First-principles data

Cs2Ca2H2Cl3F (Fmmm) / HSE06 / average distance from Cl to its 2 nearest neighbors: 2.777 Å